Simulation summary

- monoclinic FeCo2Ge4 (space group C2/m, no. 12): GGA-PBEsol net magnetic moment μ 0.1 μB/atom
- rhombohedral MoAl5 (space group R32, no. 155): GGA-PBEsol bulk modulus K 125 GPa
- TiTa4Mo (space group F-43m): r²SCAN ν_VRH 0.374, longitudinal sound speed in the polycrystalline material 4.370 km s⁻¹, polycrystalline shear wave velocity 1.959 km s⁻¹, θD from the mean sound velocity 249.8 K
- hexagonal YNi2In (space group P63/mmc, no. 194): vdW-DF-cx density of states N(E) averaged over approximately EF ± 0.2 eV 0.683 states/eV per atom
- Cu2ZnTiSe4 (space group I-42m): HSE calculated energy band gap 1.4 eV
- Co3Ni (space group R-3m), -1.5% biaxial strain in the (0001) plane: GGA-PBEsol strain perpendicular to the (0001) plane 0.835 %
- beta-mercury sulfide (space group F-43m, no. 216), -3.6% uniaxial strain along [111], other dimensions held: DFT-LDA strain energy 9.868 meV atom⁻¹, uniaxial stress σ (positive in tension) -3.508 GPa
- CsBe4Bi3 (space group P4/mmm): GGA-PBEsol (remark: without LO-TO splitting) top zone-centre optical mode 426 cm⁻¹
- orthorhombic Co3Cu3Sn2 (space group Pmmm, no. 47): PET-OMat-S (machine-learned potential) bulk modulus K 130 GPa
- Ca8BiPTe4Br2 (space group C222): PET-OMat-S (machine-learned potential) ΔEf -1.5 eV atom⁻¹
- orthorhombic ScB3N4 (space group Amm2, no. 38): GFN1-xTB (tight binding) mean atomic volume 7 Å³/atom
- triclinic V2Ga3 (space group P-1, no. 2): PET-MAD-S 1.6 (machine-learned potential) (remark: without LO-TO splitting) top zone-centre optical mode 281 cm⁻¹
- TaWAl10 (space group P312): EAM (force field) second-order elastic constant C44 13.78 GPa, ν_VRH 0.375, longitudinal sound speed in the polycrystalline material 4.270 km s⁻¹, polycrystalline shear wave velocity 1.907 km s⁻¹, θD from the mean sound velocity 249.9 K
- TiVMn2S8 (space group P1): PBEsol+DMFT largest paramagnetic-state d-shell local moment at long times 2.914 μ_B, instantaneous d-shell moment (maximum over sites) 3.185 μ_B
- monoclinic Cs4SrCaMg2Bi4 (space group C2, no. 5): GGA-PBEsol configurational energy (I-42m ordering taken as zero) 2.907 meV atom⁻¹
- orthorhombic NiPdSn8 (space group C222, no. 21): PBEsol+DMFT largest paramagnetic-state d-shell local moment at long times 0.045 μ_B, instantaneous d-shell moment (maximum over sites) 0.959 μ_B, effective mass enhancement 1.041